rhombohedral Hf$_{2}$PdNiSi$_{2}$ (R3m, No. 160) was studied in HSE06, where its cell length a equals 4.171 Å, its c-axis lattice parameter equals 20.45 Å, its volumetric mass density equals 9.348 g cm⁻³, its average nearest-neighbor distance ⟨d$_{NN}$⟩ equals 2.516 Å and its mean interatomic distance between palladium and its 8 nearest neighbouring atoms equals 2.589 Å.
monoclinic Y$_{3}$Sc$_{2}$InN$_{6}$ (Cm, No. 8) was studied in r2SCAN, where its cell length a equals 17.26 Å, its b equals 3.351 Å and its c-axis lattice parameter equals 5.824 Å.
A substitutional yttrium impurity at the calcium site in tetragonal Ca$_{2}$Pd$_{3}$Al$_{4}$Ge (P$\bar{4}$m2, No. 115) (1/8 substitution) was studied in r2SCAN, where its cell length a equals 4.215 Å, its c-axis lattice parameter equals 10.66 Å, its mean distance between the dopant and its 16 nearest neighbours equals 3.299 Å and its ΔV$_{atom}$/V$_{atom}$ equals -0.482 %.
Within r2SCAN, a substitutional fluorine impurity at the oxygen site (site 2 of 3) in orthorhombic ordered Hf$_{0.25}$Ti$_{0.75}$O$_{2}$ (Immm, No. 71) (1/32 substitution) is found to have a cell length a of 6.068 Å, a b of 6.542 Å, a c-axis lattice parameter of 6.659 Å, a mean distance between the dopant and its 3 nearest neighbours of 2.177 Å and a ΔV$_{atom}$/V$_{atom}$ of 0.700 %.
Within r2SCAN, a substitutional chlorine impurity at the selenium site (site 4 of 4) in rhombohedral BeZn$_{3}$Se$_{4}$ (R3m, No. 160) (1/16 substitution) is found to have a cell length a of 3.923 Å, a c-axis lattice parameter of 38.82 Å, a mean distance between the dopant and its 4 nearest neighbours of 2.475 Å and a ΔV$_{atom}$/V$_{atom}$ of 0.917 %.
Within PBEsol, a substitutional manganese impurity at the chromium site (8-fold site) in hexagonal Cr$_{5}$Ge$_{3}$C (P6$_{3}$/mcm, No. 193) (1/20 substitution) is found to have a cell length a of 6.992 Å, a c-axis lattice parameter of 4.922 Å, a mean distance between the dopant and its 8 nearest neighbours of 2.455 Å and a ΔV$_{atom}$/V$_{atom}$ of -0.036 %.
Within r2SCAN, Ag substituting for Cd in BaCaCdSb2 (Cmc21) (1 in 6) is found to have a cell length a of 4.744 Å, a b of 18.75 Å, a c-axis lattice parameter of 7.475 Å, a mean distance between the dopant and its 4 nearest neighbours of 2.889 Å and a ΔV$_{atom}$/V$_{atom}$ of -0.700 %.
Within r2SCAN, a substitutional copper impurity at the cadmium site (site 1 of 3) in trigonal Mg$_{2}$Cd$_{3}$ZnS$_{6}$ (P3m1, No. 156) (1/12 substitution) is found to have a cell length a of 4.024 Å, a c-axis lattice parameter of 19.81 Å, a mean distance between the dopant and its 4 nearest neighbours of 2.326 Å and a ΔV$_{atom}$/V$_{atom}$ of -1.483 %.
Within r2SCAN, a substitutional selenium impurity at the zinc site (site 3 of 3) in tetragonal trizinc diphosphide (1/24 substitution) is found to have a cell length a of 8.087 Å, a c-axis lattice parameter of 11.35 Å, a mean distance between the dopant and its 3 nearest neighbours of 2.390 Å and a ΔV$_{atom}$/V$_{atom}$ of 1.493 %.
Within r2SCAN+rVV10, Br substituting for Se (site 5 of 5) in ZrPt3Se5Te3 (P3m1) (1 in 15) is found to have a cell length a of 3.857 Å, a c-axis lattice parameter of 22.47 Å, a mean distance between the dopant and its 3 nearest neighbours of 2.889 Å and a ΔV$_{atom}$/V$_{atom}$ of 0.806 %.
Within r2SCAN, Rb2CdPb (Cmcm) is found to have a cell length a of 11.53 Å, a b of 8.812 Å and a c-axis lattice parameter of 6.777 Å.
A substitutional boron impurity at the carbon site (site 1 of 2) in monoclinic ordered Ge$_{0.5}$Si$_{5.5}$C (Cm, No. 8) (1/6 substitution) was studied in r2SCAN, where its cell length a equals 16.01 Å, its b equals 3.601 Å, its c-axis lattice parameter equals 8.992 Å, its mean distance between the dopant and its 4 nearest neighbours equals 2.092 Å and its ΔV$_{atom}$/V$_{atom}$ equals 0.572 %.
Within r2SCAN, rhombohedral Pd$_{2}$AuSi$_{4}$ (R$\bar{3}$m, No. 166) is found to have a cell length a of 3.886 Å and a c-axis lattice parameter of 26.27 Å.
Within r2SCAN, Ba2MnO3 (C2/c) (remark: not the ground state) is found to have a cell length a of 5.877 Å, a b of 11.53 Å, a c-axis lattice parameter of 12.69 Å and a conventional-cell β of 93.43 degrees.
A (11$\bar{2}$0) surface slab of Mg$_{2}$YAs$_{2}$ (roughly 11 angstroms thick, using the ordered phase's crystallographic axes) was studied in PBEsol, where its cell length a equals 6.833 Å, its b equals 7.438 Å, its average nearest-neighbor distance ⟨d$_{NN}$⟩ equals 2.669 Å and its geometric thickness (center to center of the outermost atoms) equals 8.798 Å.
Within r2SCAN, a substitutional zinc impurity (site 1 of 2) in cubic Al (aluminium) (P4$_{1}$32, No. 213) (1/40 substitution) is found to have a cell length a of 6.892 Å, a mean distance between the dopant and its 12 nearest neighbours of 2.798 Å and a ΔV$_{atom}$/V$_{atom}$ of -0.410 %.